| Formula | Space group | Method | E_f [eV per atom] |
|---|---|---|---|
| Sr2SnO4 | Cmce | WC | -2.55 |